First-principles data

hydroxylated α-Al2O3(0001) with a bridging OH density of 15.3 nm⁻², band of the O-H stretch of OH bonded to two Al (one mode per cell) at the reacting site after the step O-H* + Ru(EtCp)2 → O-Ru(EtCp)* + EtCpH, A_cell = 1.4 nm² by rev-vdW-DF2 (remark: such values missed their lab check in r2SCAN+rVV10; the product may have lower forms) → harmonic wavenumber 3675 cm-1
clean Mo(110), band of the bend of CH bonded to two C and two Mo (mixed with the C-C stretch of CH bonded to two C and two Mo; the 3rd highest in wavenumber of 7 such; 2 modes per cell) at the reacting site before the step C5H5* → C5H4* + H* (earlier: Cp is adsorbed alone), A_cell = 1.1 nm² by r²SCAN+rVV10 (remark: such values missed their lab check in r2SCAN+rVV10) → harmonic wavenumber (intensity-weighted mean) 1231 cm-1, harmonic wavenumber with D in place of H 1071 cm-1
wurtzite zinc oxide in P63mc, pair made of Zn-site Si and a Zn monovacancy (Si_Zn–V_Zn), charge 0, C1 symmetry, local vibrational mode: the 3rd highest of 5 found about its light atoms by r2SCAN (remark: its lab check passed, but had no case like this; further local modes may be missing) → harmonic wavenumber 806 cm-1, harmonic wavenumber (³⁰Si in place of ²⁸Si at the defect's Si) 794 cm-1
amorphous Ta2O5 with 4.7 OH per nm², band of the bend of OH bonded to Ta (the 3rd highest in wavenumber of 3 such; one mode per cell), 1.3 nm² cell by rev-vdW-DF2 (remark: such values missed their lab check in r2SCAN+rVV10; one small patch, and a learned potential made the glass; less sure, as it couples to atoms that were held) → harmonic wavenumber 511 cm-1
cubic indium phosphide in F-43m, pair made of P-site N and a P monovacancy (N_P–V_P), charge +1, C1 symmetry, local vibrational mode: the 3rd highest of 3 by PBEsol at r²SCAN's lattice (remark: the structure may be metastable in r2SCAN) → harmonic wavenumber (64-site cell, one k-point) 379 cm-1
α-cristobalite SiO2(101) surface with 4.9 single silanol groups per nm², band of the wag of CH2 bonded to C and N (mixed with the twist of CH2 bonded to C and N; 2 modes per cell) at the reacting site after the step O-SiMe3* + SiH2(NEt2)2 → O-SiH2(NEt2)* + SiMe3(NEt2) (earlier: SiMe3(NMe2) binds at O-H and loses NMe2 as HNMe2), A_cell = 1.6 nm² by PBEsol (remark: such values missed their lab check in r2SCAN+rVV10; the product may have lower forms) → harmonic wavenumber (intensity-weighted mean) 1306 cm-1
calcium fluoride in Fm-3m, H at an interstitial site (H_i), charge +1, D2h symmetry, local vibrational mode: the highest of 3, an asymmetric F-H-F stretch by PBEsol at r²SCAN's lattice (remark: rough, as the stretch pulls hard on its neighbours) → harmonic wavenumber 1823 cm-1
amorphous InGaZnO4 with 6.9 OH/nm², band of the O-H stretch of hydrogen-bonded OH bonded to Ga and In (the lower in wavenumber of 2 such; one mode per cell) at the reacting site after the step O-H* + MoO2Cl2 → O-MoO2Cl* + HCl, A_cell = 1.2 nm² by PBEsol (remark: such values missed their lab check in r2SCAN+rVV10; one small patch, and a learned potential made the glass; the product may have lower forms) → harmonic wavenumber 3016 cm-1
zinc-blende gallium arsenide in F-43m, pair made of As-site N and Ga-site Zn (N_As–Zn_Ga), charge -1, C3v symmetry, local vibrational mode: the highest of 2, 2-fold degenerate by HSE06 at r²SCAN's lattice → harmonic wavenumber (64-site cell, one k-point) 507 cm-1
bare Ge(100), with buckled dimers (p(2×2)), band of the antisymmetric C-H stretch of CH3 bonded to C (7 modes per cell) at the reacting site after the step Hf(NEtMe)4 → Hf(NEtMe)3* + NEtMe*, 1.3 nm² cell by rev-vdW-DF2 (remark: the product may have lower forms) → harmonic wavenumber (intensity-weighted mean) 3005 cm-1
wurtzite gallium nitride in P63mc, pair made of Ga-site Ca and F at an interstitial site (Ca_Ga–F_i), charge -2, Cs symmetry, local vibrational mode: the 3rd highest of 8 found about its light atoms, mostly of atoms other than the defect's F by r2SCAN (remark: further local modes may be missing) → harmonic wavenumber 788 cm-1
tungstenite (tungsten disulfide) in P63/mmc, pair made of W-site Mo and H at an interstitial site (Mo_W–H_i), 2H polytype, at the measured lattice, charge -1, Cs symmetry, local vibrational mode: the 3rd highest of 4, a bend or wag of H across its bond to S by PBEsol → harmonic wavenumber 670 cm-1
aminated monoclinic HfO2(001), with 3.8 bridging NH2 and 3.8 bridging OH per nm², band of the bend of NH bonded to two Hf and Si (the higher in wavenumber of 2 such; one mode per cell) at the reacting site after the step N-H* + SiMe3(NMe2) → N-SiMe3* + HNMe2, 1.1 nm² cell by r²SCAN+rVV10 (remark: such values missed their lab check in r2SCAN+rVV10; the product may have lower forms) → harmonic wavenumber 1133 cm-1
bare Ir(111), loss peak (mostly the umbrella of CH3 bonded to N) in the infrared difference spectrum (after less before, reacting groups only, field normal to the surface, 20 cm-1 line width) of the step NMe2* + H* → HNMe2 (earlier: HNMe2 dissociates at a bond to H), 1.0 nm² cell by r²SCAN+rVV10 (remark: such values missed their lab check in r2SCAN+rVV10; the product may have lower forms) → harmonic wavenumber 1440 cm-1
a-Si3N4 with NH2 and NH surface densities of 4.3 and 4.3 nm⁻², gain peak (mostly the N-H stretch of weakly hydrogen-bonded NH bonded to two Si) in the infrared difference spectrum (after less before, reacting groups only, field normal to the surface, 20 cm-1 line width) of the step N-H* + Hf(NMe2)4 → N-Hf(NMe2)3* + HNMe2, A_cell = 1.2 nm² by r²SCAN+rVV10 (remark: such values missed their lab check in r2SCAN+rVV10; one small patch, and a learned potential made the glass; the product may have lower forms) → harmonic wavenumber 3591 cm-1
zinc-blende cadmium telluride in F-43m, pair made of Cd-site In and Te-site P (In_Cd–P_Te), charge 0, C3v symmetry, local vibrational mode: the highest of 2, mainly a stretch of In-P by PBEsol at r²SCAN's lattice → harmonic wavenumber (64-site cell, one k-point) 298 cm-1
2×1-reconstructed (100) face of silicon with each row consisting of identically oriented NH2–Si–Si–H dimers, band of the wag of NH2 bonded to Hf and Si (mixed with the C-C stretch of CH3 bonded to C; N-C stretch of CH2 bonded to C and N; one mode per cell) at the reacting site after the step N-H* + Hf(NEtMe)4 → N-Hf(NEtMe)3* + HNEtMe, A_cell = 1.2 nm² by rev-vdW-DF2 (remark: the product may have lower forms) → harmonic wavenumber 860 cm-1
wurtzite aluminum nitride in P63mc, pair made of N-site S and a N interstitial (S_N–N_i), charge 0, Cs symmetry, local vibrational mode: the 2nd highest of 2 by HSE06 at r²SCAN's lattice (remark: may lie within the host's longitudinal optical band) → harmonic wavenumber (72-site cell, one k-point) 925 cm-1
cubic Y2O3 in Ia-3, N on O's site next to a vacancy of Y, charge -3, C1 symmetry, local vibrational mode: the only one found about its light atoms by HSE06 at r²SCAN's lattice (remark: its lab check passed, but had no case like this; may lie within the host's longitudinal optical band) → harmonic wavenumber 629 cm-1
4H-SiC in P63mc, B on Si's site next to Be on Si's site, 4H polytype, charge -1, C1 symmetry, local vibrational mode: the 3rd highest of 3, mostly of atoms other than the defect's B and Be, in a phonon gap by PBEsol at r²SCAN's lattice (remark: its lab check passed, but had no case like this) → harmonic wavenumber 694 cm-1
HZO in Pc, pair made of Hf-site Mg and O-site N (Mg_Hf–N_O), polar orthorhombic phase, Hf and Zr in alternate (001) planes, charge +3, at a 3-fold site of O, C1 symmetry, local vibrational mode: the 2nd highest of 3, an asymmetric O-N-O stretch by r2SCAN (remark: its lab check passed, but had no case like this) → harmonic wavenumber 1252 cm-1, harmonic wavenumber (¹⁵N in place of ¹⁴N at the defect's N) 1226 cm-1
clean Ru(0001), band of the C-O stretch of O bonded to C and Ru (the higher in wavenumber of 2 such; one mode per cell) at the reacting site before the step W(CO)5* → W(CO)4* + CO* (earlier: W(CO)6 dissociates at its bond to CO), A_cell = 1.0 nm² by PBEsol (remark: such values missed their lab check in r2SCAN+rVV10) → harmonic wavenumber 1508 cm-1
tetragonal strontium titanate in I4/mcm, pair made of Ti-site Al and H at an interstitial site (Al_Ti–H_i), charge 0, C1 but nearly Cs symmetry, local vibrational mode: the 2nd highest of 3, a bend or wag of H across its bond to O by PBEsol at r²SCAN's lattice (remark: the perfect host has unstable modes in r2SCAN) → harmonic wavenumber 997 cm-1
clean Rh(111), band of the skeletal bend at CH bonded to two C and Rh (the 2nd highest in wavenumber of 3 such; 2 modes per cell) at the reacting site before the step C5H5* + H* → CpH (earlier: CpH dissociates at a bond to H), A_cell = 1.0 nm² by rev-vdW-DF2 (remark: such values missed their lab check in r2SCAN+rVV10) → harmonic wavenumber (intensity-weighted mean) 586 cm-1